First-principles data

We ran r2SCAN on Mg2Pt4AlSi3 in P-4m2 and found that its calculated band gap with spin-orbit coupling is 0.00 eV.
We ran r2SCAN on MgNiIn in Fddd, No. 70 and found that its field gradient Vzz (Mg) is -2.52 ×10²¹ V/m², its field gradient's asymmetry (Mg) is 0.40, its quadrupole coupling size (Mg) is 12.1 MHz, its highest NQR line (Mg) is 3.53 MHz, its field gradient Vzz (Ni) is -3.22 ×10²¹ V/m² and its field gradient's asymmetry (Ni) is 0.09.
When TiRu3Ga2 in P4/mmm is calculated with r2SCAN, the shear modulus is 111 GPa, the Young's modulus is 286 GPa, the Poisson ratio is 0.29, the density is 9.85 g/cm³, the hydrostatic bulk modulus is 228 GPa and the universal anisotropy index is 0.02.
We ran r2SCAN + spin-orbit coupling on Tl2U2O7 in C2/m and found that its r2SCAN gap with the coupling is 1.27 eV.